First-principles data

compound; symmetry; functional; remark; energy of formation [eV/atom]
V4C2PS; P-6m2; rMS-RPBEl; doubtful: it includes the strain energy of another functional's geometry; -0.69
ScIBr; P2_1/m; mBEEF; doubtful: it includes the strain energy of another functional's geometry; -1.49